Simulation summary

r²SCAN+rVV10 run on BiLa4SbTe2 (space group No. 10) finished: unscreened Drude ħω_p = 3.76 eV, minimum Drude plasma frequency over polarization directions = 3.68 eV, position of the lowest plasmon resonance = 1.20 eV, transparency bandwidth above the plasmon resonance = 0.23 eV, absorptance averaged over the solar spectrum in the opaque limit = 62 %, fraction of daylight transmitted by a 10-nm-thick film = 49 %
r²SCAN run on ThSO7Te (space group No. 14) finished: electron effective mass along b = 3.0 m₀, electron effective mass in a direction tilted 4 degrees from the a axis = 4.9 m₀, electron effective mass at 4° from c* = 10 m₀
r²SCAN with spin–orbit coupling run on ZnYCsCl6 (space group No. 149) finished: valence-band spin splitting = 12 meV, VB spin-splitting coefficient α = 0.10 eV Å, magnitude of the conduction-band spin splitting = 0.00 meV
r²SCAN+rVV10 run on YLa3Se4 (space group No. 65) finished: modulus of rigidity = 34.3 GPa, E-modulus = 89.8 GPa, Poisson's ratio ν = 0.31, volumetric mass density = 6.32 g/cc, bulk modulus = 78.2 GPa, universal elastic anisotropy index = 4.1
r²SCAN run on Mo4VTi (space group No. 12) finished: imaginary part of the interband dielectric function at 3 eV = 21, imaginary part of the interband dielectric function at 5 eV = 16
r²SCAN run on GaInAuLa (space group No. 216) finished: average net Bader charge per La atom = 1.45 e, average net Bader charge per Au atom = -1.10 e, average net Bader charge per In atom = 0.11 e, average net Bader charge per Ga atom = -0.46 e
GW (G₀W₀@r²SCAN) run on Pb2Te3 (space group No. 15) finished: calculated E_g^dir = 0.91 eV, QP weight at the VBM = 0.76, QP renormalization factor Z_CBM = 0.77, calculated band-gap energy (incl. SOC) = 0.57 eV, calculated lowest direct energy gap with spin–orbit effects = 0.61 eV
HSE06 run on C7H7ClO2S (space group No. 14) finished: calculated band gap E_g = 4.81 eV